According to PET-OMat-S (machine-learned potential), Cu3AgCd2Si2Te8 (space group C2) has a V/N of 29.6 Å³ per atom.